DFT results

ωB97M-V//r2SCAN+rVV10 predicts that (cyclopentadienyl)trimethoxohafnium adsorbed on a full inhibitor layer of (dimethylamino)trimethylsilane (bound by SiMe3(NMe2) + H* → SiC3H9* + C2H7N; 2.8 per nm²) on a-SiO2 (4.1 OH/nm²) (A = 1.45 nm² per cell) (remark: not checked against measurements; one patch of a glass that a learned potential made; the slab has a lower form) has a molecular adsorption energy (negative if bound) of -0.85 eV.